Computed values

Q: What does TASK give for N substituting for O (next to 2 Al and 2 Y) in YAlO3 in R32 (16.7% N)?
A: The net spin magnetization integrated over the cell is 1 μB and the largest local spin magnetic moment μ_spin is 0.303 μB.

Task: estimate the DFT (PBEsol) result for a Si dopant on a C site (Si_C) (site 3 of 3) in C₃Hf₂N₃Ti₄ in P1 (on 1 of 6 sublattice sites).
Answer: energy of substitution 3.29 eV